Simulation summary

r2SCAN gives a (3-2-18)-oriented surface of rhombohedral La$_{13}$Ir$_3$O$_{24}$ (lanthanum iridium oxide) (space group R-3) a surface energy γ of 1.06 J m-2.

r2SCAN+rVV10 gives a (0001)-oriented surface of trigonal Li$_3$Pd$_4$Sc$_3$Te$_{14}$ (lithium palladium scandium telluride) (space group P3m1) a surface energy γ of 0.18 J m-2.